First-principles data

cubic AgSr₂As (Fm3̄m); PBE0; calculated E_g^dir: 1.019 eV